First-principles data

AlN(10-10) slab with each top Al terminated by a single NH2 and each top N by a single H, Cl atom (in ClMoO2; bonded to Mo) of the adsorbed product of the step N-H* + MoO2Cl2 → N-MoO2Cl* + HCl, surface concentration Γ = 1.08 nm⁻² by r2SCAN on r2SCAN+rVV10 geometries (remark: the product may have lower forms) => Bader charge of Cl (ground state) -0.62 e, Bader charge of Cl (with the core hole, counting its charge) 0.06 e, adsorbate's gain of Bader electrons with the core hole (which overstates the charge transfer) 0.26
cleavage of the Si–N bond of Si(NH2)2-NH in cyclic Si(NH2)2NH(SiH2NH)2, a cluster model for silicon nitride, by aqueous OH⁻, 1 M etchant, 3 more waters treated explicitly, associative channel, distinct from the lowest-lying path found by ωB97M-V/C-PCM//B3LYP-D4 (remark: this method missed its lab check; ωB97M-V's Si-N barriers are far below those from measured etch rates) => Gibbs energy barrier at 25 °C (largest rise from the reactants or any minimum reached first) 89.4 kJ/mol